Crystal	Symmetry	Case	Method	r2SCAN-BTE phonon thermal conductivity at 300 K, maximised over all directions [W m-1 K-1]	Average lattice thermal conductivity κ_L at 300 K without isotope scattering (Boltzmann transport equation, r2SCAN) [W m-1 K-1]	Four-phonon (4ph) share of scattering among the phonons responsible for heat transport at 300 K from the Peierls–Boltzmann equation in r2SCAN [%]	Thermal-conductivity-weighted median phonon mean free path at 300 K from r2SCAN BTE calculations [nm]	Lattice thermal conductivity along the a axis at 300 K from the Boltzmann transport equation with r2SCAN [W m-1 K-1]	κ_lat,b (300 K, BTE, r2SCAN) [W m-1 K-1]
VBO4	I41/amd	temperature: 300	DFT-r2SCAN	45.41	37.07	3.1	65.1	32.56	32.56